{"formula": "ScIn2Al2N5", "sg": "R3m", "case": "R3m order with 40% unlike pairs", "xc": "r²SCAN", "cell length a [angstrom]": 3.334, "cell parameter along the c axis [angstrom]": 41.34, "crystallographic density Dx [g/cm³]": 4.988, "mean nearest-neighbor separation [angstrom]": 1.993}
{"formula": "CaPtN", "sg": "P42/mmc", "xc": "LAK", "density of states within about 0.2 eV of the Fermi energy [states/eV per atom]": 0.293}